{"compound": "IrCl adsorbed on the Al(CH3)-precovered (6.8 nm⁻²), Al/Ir-terminated IrAl(110) surface", "system": "1.02 nm² cell", "method": "RPBE//rev-vdW-DF2", "remark": "the same calculation in rev-vdW-DF2 missed its lab check on clean surfaces", "formation energy w.r.t. Ir(s) + HCl(g) + H2(g) [eV]": -1.09, "change in E_ads with respect to the pristine surface (positive = less strongly bound) [eV]": -1.30}
{"compound": "α-quartz SiO2", "system": "(P_Si–C_O) defect complex, net spin 2 μB at charge +1 and 1 μB at charge 0", "method": "HISS + one-dimensional multiphonon theory with HSE06 coupling", "remark": "such values missed their lab check badly, and real capture can be far faster", "hole trapping cross-section at room temperature, direct multiphonon mechanism, trap charge 0 before capture [cm²]": 1.7e-24}